crystal, space group, functional, elastic Debye temperature [K]
ordered Sc0.8In0.2N, "I4/m, no. 87", r²SCAN, 768.5
TaAsSe, "Pbcm, no. 57", r²SCAN, 308.5
VIrGa, "I4mm, no. 107", GGA-PBEsol, 384.4
K2Cd2STe2, "C2/m, no. 12", GGA-PBEsol, 138.0
SbTaO4, "Cmc21, no. 36", GGA-PBEsol, 311.8
Cd4SSeTe2, P-42m, GGA-PBEsol, 174.4
VMo3, "P4/mmm, no. 123", GGA-PBEsol, 469.0
Nb5Mn, "Cmmm, no. 65", GGA-PBEsol, 305.8